Calculated properties

Task: estimate the HSE06 on r²SCAN geometries result for an In atom (bonded to 5 O; to 6 O without the defect; 2.32 Å from the defect) at an O vacancy holding one H (charge +1; as H on metal; the missing O was bonded to 4 In; nearest metals In at 2.2 Å, In at 2.2 Å, In at 2.3 Å, In at 2.3 Å and In at 3.4 Å) in non-crystalline In–Ga–Zn oxide with [In]:[Ga]:[Zn] = 10:1:1 (remark: such values missed their lab check, which had only other elements; a learned potential made the glass).
Answer: quadrupole coupling C_Q of ¹¹⁵In 284 MHz

Q: What does r²SCAN with semicore states give for an In atom (bonded to 6 O at 2.07 to 2.47 Å) in non-crystalline In–Ga–Zn oxide with [In]:[Ga]:[Zn] = 1:2:1 (pristine structure from quench run 3) (remark: such values missed their lab check, which had only other elements; a learned potential made the glass; the sign means little, as η is near 1)?
A: The quadrupole coupling C_Q of ¹¹⁵In is 261 MHz.

Q: What does LAK on r²SCAN geometries give for an In atom (bonded to 5 O at 2.04 to 2.17 Å) in non-crystalline In–Ga–Zn oxide with [In]:[Ga]:[Zn] = 2:1:1 (pristine structure from quench run 2) (remark: such values missed their lab check, which had only other elements; a learned potential made the glass)?
A: The quadrupole coupling C_Q of ¹¹⁵In is 223 MHz.

Q: What does LAK on r²SCAN geometries give for an In atom (bonded to 6 O at 2.07 to 2.28 Å) in InGaZnO₄ in the amorphous phase (pristine structure from quench run 2) (remark: such values missed their lab check, which had only other elements; a learned potential made the glass)?
A: The quadrupole coupling C_Q of ¹¹⁵In is -148 MHz.

Q: What does r²SCAN give for an In atom (bonded to 5 O; 3.64 Å from the defect) at interstitial H (charge -1; as H on metal; nearest metals Ga at 1.8 Å, In at 1.8 Å, Zn at 2.9 Å, In at 3.0 Å and In at 3.3 Å) in non-crystalline In–Ga–Zn oxide with [In]:[Ga]:[Zn] = 3:1:2 (remark: such values missed their lab check, which had only other elements; a learned potential made the glass; usually not the lowest form at this charge)?
A: The quadrupole coupling C_Q of ¹¹⁵In is 292 MHz and the field-gradient asymmetry η is 0.10.

Task: estimate the LAK on r²SCAN geometries result for an In atom (bonded to 6 O at 2.13 to 2.26 Å) in non-crystalline In–Ga–Zn oxide with [In]:[Ga]:[Zn] = 5:1:6 (pristine structure from quench run 4) (remark: such values missed their lab check, which had only other elements; a learned potential made the glass).
Answer: quadrupole coupling C_Q of ¹¹⁵In 174 MHz

Q: What does HSE06 on r²SCAN geometries give for an In atom (neighbours O at 2.07, 2.07, 2.11, 2.16 and 2.36 Å; nearest metal Zn at 3.11 Å; 2.34 Å from the defect) at an O vacancy (charge +2; the missing O was bonded to 4 In; nearest metals In at 2.0 Å, In at 2.1 Å, In at 2.3 Å, In at 2.6 Å and In at 3.4 Å) in In-Zn-O in the amorphous phase (In:Zn at. ratio 2:1) (remark: such values missed their lab check, which had only other elements; a learned potential made the glass)?
A: The quadrupole coupling C_Q of ¹¹⁵In is -210 MHz and the field-gradient asymmetry η is 0.56.

Q: What does r²SCAN with semicore states give for an In atom (bonded to 5 O at 2.03 to 2.40 Å) in In₂O₃ in the amorphous phase (pristine structure from quench run 4) (remark: such values missed their lab check, which had only other elements; a learned potential made the glass; the sign means little, as η is near 1)?
A: The quadrupole coupling C_Q of ¹¹⁵In is 335 MHz.

Task: estimate the r²SCAN result for an In atom (bonded to 5 O; 2.87 Å from the defect) at interstitial H (charge -1; as H on metal; nearest metals Ga at 1.6 Å, Ga at 2.5 Å, Ga at 2.5 Å, In at 2.9 Å and Ga at 3.2 Å) in amorphous In-Ga oxide (In:Ga = 1:1) (remark: such values missed their lab check, which had only other elements; a learned potential made the glass; usually not the lowest form at this charge).
Answer: quadrupole coupling C_Q of ¹¹⁵In -151 MHz and field-gradient asymmetry η 0.82

Task: estimate the HSE06 on r²SCAN geometries result for an In atom (bonded to 6 O; 3.51 Å from the defect) at interstitial H (charge -1; as H on metal; nearest metals In at 2.0 Å, In at 2.1 Å, Zn at 2.4 Å, Zn at 2.6 Å and Zn at 2.7 Å) in amorphous In-Zn oxide (In:Zn = 1:3) (remark: such values missed their lab check, which had only other elements; a learned potential made the glass; usually not the lowest form at this charge).
Answer: quadrupole coupling C_Q of ¹¹⁵In 163 MHz

Q: What does LAK on r²SCAN geometries give for an In atom (with a share of the trapped electrons; neighbours O at 2.13, 2.21 and 2.46 Å; nearest metal Ga at 2.89 Å; 3.28 Å from the defect) at interstitial H (charge -1; as a hydroxyl; nearest metals Ga at 2.4 Å, Zn at 2.6 Å, In at 2.7 Å, Ga at 2.8 Å and In at 2.9 Å) in amorphous In-Ga-Zn oxide (In:Ga:Zn = 3:2:1) (remark: such values missed their lab check, which had only other elements; a learned potential made the glass; it may ionize in a larger cell; metals trap two of the electrons, and in HSE06 such forms are almost never as stable as charge +1; the sign means little, as η is near 1)?
A: The quadrupole coupling C_Q of ¹¹⁵In is -305 MHz and the field-gradient asymmetry η is 0.95.

Task: estimate the LAK on r²SCAN geometries result for an In atom (bonded to 5 O and 1 H; to 6 O without the defect; 2.20 Å from the defect) at an O vacancy holding two H (charge +2; as one H on metal and a hydroxyl; the missing O was bonded to 1 In and 2 Ga; nearest metals Ga at 1.7 Å, Ga at 2.2 Å, In at 2.4 Å, In at 3.2 Å and Ga at 3.4 Å) in In-Ga-O in the amorphous phase (In:Ga at. ratio 3:1) (remark: such values missed their lab check, which had only other elements; a learned potential made the glass; includes a lasting rearrangement of the glass).
Answer: quadrupole coupling C_Q of ¹¹⁵In 249 MHz